DFT results

compound  system  method  remark  ⁷¹Ga C_Q [MHz]
amorphous InGaZnO4  Ga atom (bonded to 4 O; 3.40 Å from the defect) at interstitial H (charge -1; as H on metal; nearest metals In at 1.9 Å, In at 2.2 Å, Ga at 2.6 Å, Ga at 2.6 Å and Zn at 2.8 Å)  LAK on r²SCAN geometries  such values missed their lab check; a learned potential made the glass; usually not the lowest form at this charge; the sign means little, as η is near 1  -20.4